Simulation summary

Q: What does PET-OMat-S (machine-learned potential) give for TaV2W3C3 in P3m1?
A: The formation energy per atom is -0.3 eV atom⁻¹.

Task: estimate the DFT-PBEsol result for OsRuAs4 in P2/m.
Answer: formation energy per atom -0.3 eV atom⁻¹